Calculated properties

YbNiInGa [Pnma], (001) surface
functional: r2SCAN meta-GGA
remark: on (001), next to Ga and Yb
kinetic barrier to dissociative adsorption of H₂ gas with the r2SCAN meta-GGA: 0.05 eV
kinetic barrier to dissociation of surface-bound H₂ with the r2SCAN meta-GGA: 0.17 eV
r2SCAN transition-state energy for H₂ dissociation: 0.05 eV

PbBaO₂ [C2/c], (11-2) facet
functional: r2SCAN meta-GGA
remark: on (11−2), nearest to Ba and O
kinetic barrier to dissociative adsorption of H₂ gas with the r2SCAN meta-GGA: 0.43 eV
kinetic barrier to dissociation of surface-bound H₂ with the r2SCAN meta-GGA: 0.50 eV
r2SCAN transition-state energy for H₂ dissociation: 0.43 eV

Pd₂Os₅ [R-3m], (0001) facet
functional: r2SCAN meta-GGA
remark: on (0001), with the saddle 0.04 eV below the gas
kinetic barrier to dissociative adsorption of H₂ gas with the r2SCAN meta-GGA: 0 eV

MoW₂Te₄ [P-1], (001) facet
functional: r2SCAN meta-GGA
remark: on (001), next to Mo and Te
kinetic barrier to dissociative adsorption of H₂ gas with the r2SCAN meta-GGA: 1.35 eV
kinetic barrier to dissociation of surface-bound H₂ with the r2SCAN meta-GGA: 1.84 eV
r2SCAN transition-state energy for H₂ dissociation: 1.35 eV

monoclinic molybdenum dioxide [P2₁/c], (10-1) facet
functional: r2SCAN meta-GGA
remark: on (10−1), nearest to Mo and O
kinetic barrier to dissociative adsorption of H₂ gas with the r2SCAN meta-GGA: 0.2 eV
kinetic barrier to dissociation of surface-bound H₂ with the r2SCAN meta-GGA: 0.49 eV
r2SCAN transition-state energy for H₂ dissociation: 0.20 eV
r2SCAN energy of H₂ fragments coadsorbed on neighboring sites: -0.33 eV

La₃Sb₂Se₃ [P4/nmm], (110) facet
functional: r2SCAN meta-GGA
remark: on (110), next to La and Sb
kinetic barrier to dissociative adsorption of H₂ gas with the r2SCAN meta-GGA: 0.86 eV
kinetic barrier to dissociation of surface-bound H₂ with the r2SCAN meta-GGA: 1.00 eV
r2SCAN transition-state energy for H₂ dissociation: 0.86 eV
r2SCAN energy of H₂ fragments coadsorbed on neighboring sites: 0.82 eV

YPbO [P4/nmm], (001) facet
functional: r2SCAN meta-GGA
remark: on the Y side of (001), nearest to Y
kinetic barrier to dissociative adsorption of H₂ gas with the r2SCAN meta-GGA: 0.14 eV

CoSbSe [Pmn2₁], (101) facet
functional: r2SCAN meta-GGA
remark: on the first side of (101), next to Co and Sb
kinetic barrier to dissociative adsorption of H₂ gas with the r2SCAN meta-GGA: 0.67 eV
kinetic barrier to dissociation of surface-bound H₂ with the r2SCAN meta-GGA: 1.03 eV
r2SCAN transition-state energy for H₂ dissociation: 0.67 eV
r2SCAN energy of H₂ fragments coadsorbed on neighboring sites: -0.11 eV